Q: What does PET-OMAD-S (machine-learned potential) give for AlBNAs (R3m, no. 160) (-3% isotropic strain within the (11-20) plane)?
A: The volume is 12 Å³ per atom.

Task: estimate the r2SCAN+SOC result for In2AsN (P4/mmm, no. 123) (P = 2 GPa).
Answer: volume 18 Å³ per atom